Calculated properties

When SnTiO₃ (space group No. 11) is calculated with DFT-PBEsol, the energy of formation is -2.38 eV per atom.
When TaMo₂S₅Se (space group No. 156) is calculated with DFT-PBEsol (remark: doubtful: it includes the strain energy of another functional's geometry), the energy of formation is -1.03 eV per atom.
We ran PET-OMAD-S (machine-learned potential) on BaCaZnTe3 (space group Cmcm) and found that its energy of formation is -1.26 eV per atom.
When V₃C₄ (space group No. 71) is calculated with DFT-HSE06 (remark: doubtful: the cell's symmetry or starting geometry may have kept it from a lower structure), the energy of formation is 0.30 eV per atom.
We ran DFT-PBEsol on In3Ga2AsBi4 (space group Imm2) and found that its energy of formation is 0.03 eV per atom.
We ran SCAN on Ca₃Hf₂ZrO₉ (space group No. 65) (remark: doubtful: it includes the strain energy of another functional's geometry) and found that its energy of formation is -3.57 eV per atom.
When AgCu₂Al₂ (space group No. 8) is calculated with DFT-PBEsol, the energy of formation is -0.13 eV per atom.
When Ba₂MgO₂I₂ (space group No. 139) is calculated with SevenNet-0 (machine-learned potential), the energy of formation is -2.28 eV per atom.
We ran PET-MAD-S 1.6 (machine-learned potential) on ScInTeS5 (space group P1) and found that its energy of formation is -0.81 eV per atom.
We ran DFT-PBEsol on Rb₆Cl₂I₃Br (space group No. 5) and found that its energy of formation is -1.78 eV per atom.
When Nb₂IrCo₅ (space group No. 38) is calculated with DFT-r2SCAN, the energy of formation is -0.12 eV per atom.
We ran DFT-r2SCAN on Tl₃H₂F (space group No. 139) and found that its energy of formation is -0.33 eV per atom.
We ran DFT-PBEsol on Mg₂PbSnTe₄ (space group No. 10) and found that its energy of formation is -0.56 eV per atom.
We ran r2SCAN+rVV10 on Lu2SiO5 (space group C2/c) and found that its energy of formation is -3.50 eV per atom.
We ran DFT-r2SCAN on BaAlP2O8 (space group P-3m1) and found that its energy of formation is -2.74 eV per atom.
When MgAg₃ (space group No. 194) is calculated with DFT-PBEsol, the energy of formation is -0.17 eV per atom.